## the gas-phase reaction MoO2F2 + NH3 → MoO2F(NH2) + HF
ωB97M-V//PBE0-D3(BJ) results
remark: not checked against measurements
molar enthalpy of reaction, Δ_rH_m, at 298 K: 42.0 kJ mol⁻¹
Δ_rG (298 K, 1 bar): 43 kJ mol⁻¹
Δ_rG (500 K, 1 bar): 43 kJ mol⁻¹
Δ_rG (700 K, 1 bar): 42 kJ mol⁻¹